Computed values

Q: What does r2SCAN+rVV10 give for the reaction AlMe2(OiPr) → AlMe2* + OiPr* (AlMe2(OiPr) = isopropoxodimethylaluminium) on bare Mo(110) slab (supercell area of 1.12 nm²) (remark: other bonds change too)?
A: The Al-O distance at the transition state (a bond that the reaction breaks) is 2.57 Å and the lower bound on the transition state's imaginary frequency is 209 cm-1.